compound, space group, theory, result
orthorhombic CeNp₃O₈, Cmmm, DFT (r2SCAN), electron effective mass along c 9.0 m₀; electron effective mass along b 15 m₀; electron effective mass m_e* along the a direction 20 m₀
triclinic BaLa₄Co₅O₁₅, P-1, r2SCAN+U, electron effective mass at 18° from the a axis 1.4 m₀; electron effective mass at 17° from c* 3.4 m₀; effective mass m_n* for electrons 13° away from [1−10] 5.7 m₀
rhombohedral Cs₄Sm₃TmSe₈, R-3m, r2SCAN+rVV10, in-plane electron effective mass m*_ab 0.47 m₀; electron effective mass along c 0.61 m₀
orthorhombic CsLiLa₂O₄, Cmcm, DFT (r2SCAN), electron effective mass m_e* along the a direction 0.49 m₀; electron effective mass along b 1.1 m₀; electron effective mass along c 1.6 m₀
rhombohedral RaTiF₆, R-3m, DFT (r2SCAN), in-plane electron effective mass m*_ab 14 m₀; electron effective mass along c 15 m₀
Sc2(SO3)3, P63/m, DFT (r2SCAN), in-plane electron effective mass m*_ab 4.4 m₀; electron effective mass along c 0.82 m₀
monoclinic Mn₃Pa₂O₈, C2/m, r2SCAN+U, electron effective mass along b 2.0 m₀; electron effective mass along c 2.5 m₀; electron effective mass perpendicular to the bc plane 44 m₀
LiMnO4·3H2O, P63mc, r2SCAN+rVV10, in-plane electron effective mass m*_ab 15 m₀; electron effective mass along c 17 m₀